{"compound": "adsorbate-free Ir(111)", "system": "surface Ir atom (bonded to 9 Ir, and to Hf of the adsorbate; level with the adsorbate-free surface's top heavy atom; one of 2 alike) beside intact adsorbed Hf(NEtMe)4, adsorbed at an areal density of 0.63/nm²", "method": "r2SCAN ΔSCF on r2SCAN+rVV10 geometries", "remark": "its lab check passed, but had no case like this", "Ir 4f7/2 binding energy (referenced to the Fermi level, calibrated to one measured line) [eV]": 60.24, "EB(Ir 4f7/2) − EB(substrate Ir 4f7/2) [eV]": -0.57, "Ir 4f7/2 CLS in the initial-state approximation, relative to the substrate peak [eV]": -0.64, "Ir 4f7/2 core-level shift from the substrate line (final-state part only) [eV]": 0.07}